At the r2SCAN meta-GGA level, ordered Rb0.2K0.8F (C2/m, monoclinic) shows an a-axis length of 12.63 Å, a lattice parameter b of 3.804 Å, a c-axis lattice parameter of 9.332 Å, a D_calc of 2.868 g/cm³, a mean nearest-neighbour distance of 2.649 Å and a conventional unit-cell parameter β of 119.5 °.